CuAlTe2 (P21/c) by r2SCAN+rVV10 => volume 25.0 Å³ per atom
Be2GaPN4 (Pmn21, no. 31), interstitial Be (Be_i) by r2SCAN, against HSE06's band edges => defect donor level below the conduction band edge 2.09 eV, acceptor transition level relative to the valence band maximum 4.86 eV, distance of the deepest charge transition level from the closer band edge 2.27 eV
Co2Sc2O7 (Fd-3m, no. 227) by DFT-r2SCAN (remark: the magnetic order is undecided) => net magnetic moment μ 0.00 μB/atom
CaHfO3 (calcium hafnate) (R-3, no. 148) by DFT-r2SCAN => bulk modulus K 142 GPa
FeRuRhGe (F-43m, no. 216) by DFT-r2SCAN => bulk modulus K 230 GPa
CsLiWO4 (caesium lithium tungstate) (Cc, no. 9) by DFT-r2SCAN => electron self-trapping energy 0.97 eV, electron polaron level below the CBM 2.61 eV, E_CBM − E_level for an electron self-trapped on tungsten 2.61 eV
(101)-oriented Ru2ZrGa surface (P4/mmm, no. 123) by DFT-r2SCAN => workfunction 4.21 eV
TaMnNi2Pt4 (I4/mmm) by DFT-r2SCAN => calculated density 16.58 g/cm^3, cohesive energy 5.96 eV per atom, D(EF) 0.519 per eV per atom